Simulation summary

formula	symmetry	system	theory	remark	result
Ga2S2Te	R-3m	-2% (0001) biaxial strain	HSE06+D3(BJ)	-	N(E) within ~0.2 eV of EF 0.175 states/eV per atom
In2Au6Ni	C2/m	-	BLYP	-	N(E) within ~0.2 eV of EF 0.359 states/eV per atom
ZnKRbSe	F-43m	-	PBEsol	-	isotropic shear modulus μ (Hill approximation) 9.21 GPa; modulus of elasticity (Hill average) 23.48 GPa; elastic stiffness constant C11 25.46 GPa; elastic stiffness constant C12 13.33 GPa; elastic stiffness constant C44 12.19 GPa
CuNi2Pd4Co	P4mm	+1% (001) biaxial strain	EAM (force field)	-	cell volume per atom 13.3 Å³/atom
YFeGa	P4/nmm	+2% biaxial strain in the (110) plane	rMS-RPBEl	-	computed energy band gap 0.00 eV
carbon disulfide	Pbcn	at p = 6 GPa	r2SCAN+rVV10	-	conduction-band effective mass 0.77 mₑ
PbHgTe2	C2/m	C2/m order	PBEsol	-	enthalpy of formation -0.18 eV per atom
Sn3Ag4Ba2P	P-4m2	shear strain of +3% between the [110] and [001] directions	GAM	-	N(E) within ~0.2 eV of EF 0.473 states/eV per atom
ErAlP2O8	I-4m2	-	PBEsol	-	magnetic moment per atom 0.25 Bohr magnetons per atom
ordered CaS0.25Se0.75	R-3m	-	PBEsol	-	enthalpy of formation -2.08 eV per atom
ordered PbS0.25Te0.75	R3m	-	r2SCAN50	-	computed energy band gap 2.76 eV
HgLi2SiSSe3	Cm	-	r2SCANh	-	computed lowest direct bandgap 2.421 eV; median photon energy hν for optical transitions 6.473 eV
Cd2AgMgTe4	Ama2	-	SOGGA	-	N(E) within ~0.4 eV of EF 0.437 states/eV per atom
TlBa2P2	Cmc2_1	-	HSE06	-	computed energy band gap 0.00 eV
H5PCl2	Imm2	-	vdW-DF2	doubtful	directional harmonic mean hole mass ⟨1/mh*⟩⁻¹ 4.693 mₑ
GaAl3SbAs3	P3m1	-	r²SCAN	-	enthalpy of formation -0.45 eV per atom